DFT results

formula & symmetry & system & method & remark & density of states N(E) averaged over approximately E$_F$ ± 0.4 eV [states/eV per atom] \\
\hline
BaPdP & No. 187 & - & MVS & doubtful & 0.715 \\
HfB2 & P-3m1 & - & rev-vdW-DF2 & - & 0.092 \\
Nb$_6$WRh & No. 200 & manganese on the tungsten site, 1 out of 4 & r2SCAN+rVV10 & - & 0.915 \\
TaSi$_2$ & No. 153 & titanium on the silicon site, 1 out of 18 & HSE06 hybrid DFT & - & 0.254 \\
RhNi$_3$Ge$_4$ & No. 6 & - & vdW-DF2 & - & 0.343 \\
Nb2Cr3Co & R-3m & - & HSE06 hybrid DFT & - & 0.793 \\
ScZrNi$_4$Al$_2$ & No. 187 & - & vdW-DF-C09 & - & 0.660 \\
Co2PtTe4 & Fd-3m & neutral Te interstitial, 28-atom cell & DFT (PBEsol) & - & 0.465 \\